First-principles data

| Compound | Method | Remark | Result |
|---|---|---|---|
| Sr0.5Pb0.5ZrO3/BaSnO3 on BaSnO3(001) | a dielectric-dependent hybrid + SOC | this method failed a lab check: barrier for electrons | electron barrier from the first layer into the second -2.539 eV |
| SiGe (Ge content 25%)/SiGe (Ge content 96.875%) heterostructure grown on Si₀.₇₅Ge₀.₂₅(001) | HSE06 + SOC | - | electron barrier from the first layer into the second 0.331 eV; hole barrier from the first layer into the second -0.748 eV; computed first layer's gap 1.020 eV; computed second layer's gap 0.603 eV |